DFT results

crystal & space group & case & method & remark & result \\
\hline
SrSbAs & Cmcm & - & r²SCAN+rVV10 & - & net magnetic moment μ 0.00 μB per atom \\
Rb$_2$ZrO$_3$ & Cmc2$_1$ & - & DFT-r2SCAN & - & ρ 4.39 g cm⁻³; energy above the convex hull of competing phases -48 meV atom⁻¹; cohesive energy 5.28 eV/atom \\
MnFeCoSi & F-43m & - & r²SCAN+rVV10 & - & calculated VBM–CBM gap 0.00 eV \\
Y(CO3)(OH)·H2O & P21 & - & DFT-HSE06 & - & calculated direct band gap 7.16 eV \\
TlPbPS4 & Pnma & - & r²SCAN+rVV10 & - & E$_{form}$ -0.55 eV/atom \\
Sc$_2$CoNiGa$_2$ & Pmc2$_1$ & - & DFT-PBE & - & ρ 6.11 g cm⁻³; energy above the convex hull of competing phases -3 meV atom⁻¹; cohesive energy 4.47 eV/atom; N(E$_F$) 0.53 per eV per atom \\
Pb$_2$BeO$_3$ & R32 & - & r²SCAN+rVV10 & - & calculated difference between the minimum direct gap and the fundamental band gap of the freestanding monolayer 0.21 eV; monolayer ionization potential 5.42 eV; vacuum level difference across the freestanding monolayer 0.00 eV; calculated bulk-to-monolayer band-gap widening 1.04 eV; net magnetic moment per unit area of a freestanding monolayer 0 μB per nm² \\
NaMg2AlTe4 & I-4 & - & HSEsol & - & E$_{form}$ -0.86 eV/atom \\
Fe$_2$IBr$_3$ & P1 & - & PBE+U & - & net magnetic moment μ 0.00 μB per atom \\
CdZnTe$_2$ & I$\bar{4}$2d & - & DFT-r2SCAN & - & net magnetic moment μ 0.00 μB per atom \\
SrCuBi & P6$_3$/mmc & compare: mixture & PBE against the same mixture & - & PBE energy relative to the mixture of competing phases 18 meV atom⁻¹ \\
ZnTlAs & P6$_3$/mmc & - & r²SCAN+rVV10 & - & ρ 7.76 g cm⁻³; energy above the convex hull of competing phases 11 meV atom⁻¹; cohesive energy 2.50 eV/atom; N(E$_F$) 0.09 per eV per atom \\
Li$_8$MnO$_6$ & R$\bar{3}$ & - & DFT-r2SCAN & - & E$_{form}$ -2.06 eV/atom \\
Sc$_2$Ni$_2$GeTe & R$\bar{3}$m & - & DFT-r2SCAN & the magnetic order is undecided & largest atomic magnetic moment 0.10 μB; spontaneous magnetization 0.02 T; Fermi-level spin polarization magnitude 15 %; energy of the lowest non-ferromagnetic order relative to the ferromagnetic state 1.1 meV per magnetic atom \\
Cr$_2$TaO$_6$ & P4$_2$/mnm & - & r²SCAN+U+rVV10 & - & V/N 10.3 Å^3/atom \\
NbPSe & Immm & - & DFT-r2SCAN & - & calculated VBM–CBM gap 0.00 eV \\